Computed values

Mg2SnSiO6 (R3), +3.6% uniaxial strain along [0001] by GGA-PBEsol -> calculated smallest direct gap 3.261 eV
TlY2CuS4 (Cmcm) by GGA-PBE -> hole mass (harmonic mean over directions) 0.680 m_e
barium hexafluorogermanate (BaGeF6) (R-3m), +2.4% biaxial strain in the (0001) plane, other dimensions held by MACE-MPA-0 (machine-learned potential) (remark: without LO-TO splitting) -> highest zone-center phonon frequency 569 cm⁻¹
Hg4SeTe3 (P-43m), -2.4% uniaxial strain along [111] by SevenNet-0+D3(BJ) (machine-learned potential) (remark: without LO-TO splitting) -> highest zone-center phonon frequency 161 cm⁻¹
cristobalite-type boron phosphate by GGA-PBEsol -> mean electron effective mass 0.58 electron masses
Li5AgO2S (P4/mmm), -0.75% uniaxial strain along [100] by optB88-vdW -> mean electron effective mass 0.96 electron masses
InGaAlN3 (Imm2), +1.2% biaxial strain in the (001) plane by GGA-PBEsol -> mean electron effective mass 0.15 electron masses
ordered Sn0.125Si0.875 (Amm2), -2% biaxial strain in the (001) plane by GFN1-xTB (tight binding) -> energy relative to the unstrained cell 6.989 meV/atom, mean in-plane stress, positive in tension -2.478 GPa
NaMgHBr2 (Pmmm), at 1.5 GPa by GGA-PBEsol -> longest distance from H to its first shell of neighbours 1.830 Å, change in volume -4.205 %
rocksalt tin monophosphide (Fm-3m), +1.5% uniaxial strain along [001] by PET-MAD-S 1.6 (machine-learned potential) -> lowest optical phonon at the zone centre (negative if imaginary) -84.71 cm⁻¹
KBa3Ru2O9 (P6_3/mmc) by MACE-MPA-0 (machine-learned potential) -> bulk modulus 61 GPa
TaMo5 (Cmmm), +1% biaxial strain in the (001) plane by GGA-PBE (remark: doubtful: the average over energy may be far from the value at the Fermi level itself, and can even change the other way) -> density of states within about 0.2 eV of the Fermi level 0.541 states/eV per atom